Computed values

## Mg$_3$SiPN$_5$ (P2$_1$, monoclinic)
r2SCAN+rVV10 results
heat of formation: -1.26 eV per atom

## ScSbN (P3m1)
r2SCAN+rVV10 results
heat of formation: -0.98 eV per atom

## ZnInAsTe (R3m, rhombohedral)
r2SCAN+rVV10 results
heat of formation: -0.44 eV per atom

## NiPd$_2$Cd intermetallic (P4/mmm, tetragonal)
PBEsol results
heat of formation: -0.12 eV per atom

## LiAl$_2$Cr$_3$O$_6$(CO$_3$)$_2$ (R$\bar{3}$, rhombohedral)
r2SCAN results
heat of formation: -2.27 eV per atom

## Ca$_4$HfSi$_4$O$_{14}$·5H$_2$O (P1, triclinic)
r2SCAN+rVV10 results
heat of formation: -2.44 eV per atom

## TiRu$_2$Te$_6$ (titanium ruthenium telluride) (Pnnm, orthorhombic), non-spin-polarized
r2SCAN+rVV10 results
heat of formation: -0.35 eV per atom

## Ti$_6$IrCu intermetallic (P4mm, tetragonal)
r2SCAN results
heat of formation: -0.29 eV per atom

## Mn$_3$As (manganese arsenide) (Cmcm, orthorhombic)
r2SCAN+rVV10 results
heat of formation: -0.29 eV per atom

## BiScO$_2$ (bismuth scandium oxide) (P$\bar{1}$, triclinic), non-spin-polarized
r2SCAN+rVV10 results
heat of formation: -2.56 eV per atom

## Sr2FeSi2O7 (P-421m)
r2SCAN+U results
heat of formation: -3.05 eV per atom

## SrMo2O5 (Pmmm)
r2SCAN results
heat of formation: -2.20 eV per atom

## VPt2Sb3 (P21/m)
r2SCAN+rVV10 results
heat of formation: -0.46 eV per atom

## Cd$_4$AlPTe$_4$ (I$\bar{4}$, tetragonal)
r2SCAN+rVV10 results
heat of formation: -0.45 eV per atom

## MgSc2O4 (P4122)
r2SCAN+U results
heat of formation: -3.59 eV per atom

## Ni5B3 (C2/m)
r2SCAN results
heat of formation: -0.28 eV per atom